First-principles data

When RuSn2 in I4/mcm (at 20 GPa) is calculated with r2SCAN meta-GGA, the density of states within about 0.2 eV of the Fermi level is 0.518 states/eV per atom.

We ran DFT (PBE) on Ti3Zn in Pmm2 and found that its density of states within about 0.2 eV of the Fermi level is 1.088 states/eV per atom and its mean Fermi velocity is 1.432 10⁵ m/s.

We ran optB86b-vdW on CdClHgSb in P3m1 (at a pressure of 0.5 GPa) and found that its density of states within about 0.2 eV of the Fermi level is 0.231 states/eV per atom.

We ran DFT (PBE) on Si4TaW in C2/m (+3% strain along the [100] axis, no transverse cell relaxation) and found that its density of states within about 0.2 eV of the Fermi level is 0.253 states/eV per atom, its energy relative to the unstrained cell is 17.22 meV/atom and its uniaxial stress, positive in tension is 12.42 GPa.